{"formula": "La2GaAl2Ge", "sg": "P-6m2", "xc": "TM", "N(E) within ~0.2 eV of EF [states/eV per atom]": 0.414}
{"formula": "tetragonal Ga6CoBa", "sg": "P4/mmm, no. 123", "xc": "rev-vdW-DF2", "N(E) within ~0.2 eV of EF [states/eV per atom]": 0.473}